DFT results

Within r2SCAN, Fe2Pr3Sb6 (P2/c, No. 13) is found to have a volume of 27 Å³ per atom.
MgZn2-type Os2Pr was studied in r2SCAN+rVV10, where its density equals 15.35 g/cm³, its energy above competing phases equals -8 meV/atom and its states at Fermi level equals 0.97 per eV per atom.
A H interstitial in cesium hexaiodoplatinate (Fm-3m, No. 225) was studied in r2SCAN, against HSE06's band edges, where its defect's donor level, below the conduction-band bottom equals 0.74 eV, its defect's acceptor level, above the valence-band top equals 0.62 eV, its defect's deepest level, from the nearer band edge equals 0.62 eV and its formation energy of interstitial H⁺ at the valence-band top equals 0.81 eV.
Within HSE06, Al3H4C2(PO4)3 (P-1, No. 2) is found to have a calculated band gap of 5.9 eV.
Within r2SCAN+rVV10, ThTl2Br6 (P2_1/c, No. 14) is found to have a density of 5.81 g/cm³, an energy above competing phases of 19 meV/atom and a cohesive energy of 3.72 eV/atom.
Within r2SCAN, Pb2Zr2C (P-3m1, No. 164) is found to have a formation energy of -0.5 eV per atom.
Within r2SCAN, the (015) surface of TiW2B4 (Immm) is found to have a work function of 4.6 eV.
Mo3NbO11 (R3m, No. 160) was studied in r2SCAN, where its volume equals 15 Å³ per atom.
barium hexafluorostannate (R-3, No. 148) was studied in HSE06, where its calculated least direct gap equals 7.57 eV.
TiV3Pt8 (Amm2) was studied in r2SCAN, where its density equals 16.46 g/cm³, its energy above competing phases equals 70 meV/atom, its cohesive energy equals 6.00 eV/atom and its states at Fermi level equals 0.73 per eV per atom.
Within r2SCAN, NaTiSi2O6 (C2/c) is found to have a formation energy of -3.0 eV per atom.
Within r2SCAN+U, HgCrO4 (P21/c) is found to have a bulk modulus of 28 GPa.